Simulation summary

- As2 Fe1 Li1 O7 (C2, #5), Bi_As defect, 1 in 6: r²SCAN substitution energy E_sub 2.59 eV
- ordered Mg0.5Hg0.5Se (Pna21, #33), (100) slab, 7.4 Å film: GGA-PBEsol theoretical energy band gap 1.49 eV
- CsCaMnCl6 (C2), (100) surface, 13.8 Å film: LDA largest local magnetic moment (spin contribution) 3.712 Bohr magnetons
- F4 Ni1 Sr1 (Cmc21, #36), (010) slab, 21.5 Å film: r²SCAN (remark: not the ground state) ionization potential (IP) 6.20 eV